Crystal	System	Theory	Remark	Result
SiMe3(OH) adsorbed on hydroxylated monoclinic ZrO2(-111), with 4.5 bridging OH per nm²	undissociated, 0.75 molecules/nm²	r2SCAN+rVV10	at best metastable, as a reacted form is lower in r2SCAN+rVV10; a bond of the surface opens	deformation energy of the surface 0.48 eV; deformation energy of the adsorbate 0.37 eV; interaction energy of the deformed adsorbate and surface -2.33 eV; nonlocal dispersion term of the adsorption energy -0.39 eV
AlEt3 adsorbed on bare W(110)	undissociated, 0.88 molecules/nm²	r2SCAN+rVV10	at best metastable, as a reacted form is lower in r2SCAN+rVV10	deformation energy of the surface 0.21 eV; deformation energy of the adsorbate 1.24 eV; interaction energy of the deformed adsorbate and surface -4.17 eV; nonlocal dispersion term of the adsorption energy -0.87 eV
adsorption system of NbCl$_5$ on hydroxylated TiO$_2$(001) (anatase), 4.7 terminal OH nm^-2	undissociated, 0.78 molecules/nm²	r2SCAN+rVV10	the real surface's reconstruction is left out	deformation energy of the surface 0.40 eV; deformation energy of the adsorbate 0.55 eV; interaction energy of the deformed adsorbate and surface -2.38 eV; nonlocal dispersion term of the adsorption energy -0.45 eV; zero-point energy change on adsorption 0.02 eV; highest harmonic wavenumber of the adsorbate 409 cm-1
NMe3 adsorbed on amorphous SiO2 with 4.1 F per nm²	coverage 0.69 per nm², intact	r2SCAN+rVV10	one small patch, and a learned potential made the glass; the surface is metastable, as it has a lower form	deformation energy of the surface 1.04 eV; deformation energy of the adsorbate 0.06 eV; interaction energy of the deformed adsorbate and surface -1.74 eV; nonlocal dispersion term of the adsorption energy -0.24 eV
Sn(NMe2)4 adsorbed on chlorinated monoclinic HfO2(-111), with 2.3 terminal Cl and 6.9 bridging Cl per nm²	coverage 0.76 per nm², intact	r2SCAN+rVV10	-	deformation energy of the surface 0.01 eV; deformation energy of the adsorbate 0.09 eV; interaction energy of the deformed adsorbate and surface -0.78 eV; nonlocal dispersion term of the adsorption energy -0.58 eV
TaCl$_5$/Ge(100)-p(2×2), clean surface with buckled dimers	undissociated, 0.78 molecules/nm²	r2SCAN+rVV10	-	deformation energy of the surface 0.37 eV; deformation energy of the adsorbate 1.35 eV; interaction energy of the deformed adsorbate and surface -3.49 eV; nonlocal dispersion term of the adsorption energy -0.46 eV; zero-point energy change on adsorption 0.01 eV; highest harmonic wavenumber of the adsorbate 393 cm-1
SnCl$_4$ adsorbed on OH-terminated amorphous Al$_2$O$_3$ (7.2 OH nm⁻²)	undissociated, 0.90 molecules/nm²	r2SCAN+rVV10	one small patch, and a learned potential made the glass; the surface is metastable, as it has a lower form	deformation energy of the surface 0.70 eV; deformation energy of the adsorbate 1.04 eV; interaction energy of the deformed adsorbate and surface -3.35 eV; nonlocal dispersion term of the adsorption energy -0.60 eV; zero-point energy change on adsorption 0.03 eV; highest harmonic wavenumber of the adsorbate 359 cm-1
ZnCl$_2$ adsorbed on a bare amorphous InGaZnO$_4$ slab	undissociated, 0.86 molecules/nm²	r2SCAN+rVV10	one small patch, and a learned potential made the glass	deformation energy of the surface 0.83 eV; deformation energy of the adsorbate 1.97 eV; interaction energy of the deformed adsorbate and surface -5.79 eV; nonlocal dispersion term of the adsorption energy -0.38 eV; zero-point energy change on adsorption 0.03 eV; highest harmonic wavenumber of the adsorbate 381 cm-1